DFT results

We ran PBEsol on Fe substituting for Pd (next to 4 Au and 8 Pd) in MgPd6Au (P4/mmm) (1 in 24) and found that its substitution energy is 0.15 eV.

When a F-for-O substitution (site 4 of 4) in monoclinic ordered Mg0.875Zn0.125O (P2/m, monoclinic) (sublattice concentration 1/16) is calculated with r2SCAN, the substitution energy is 2.79 eV.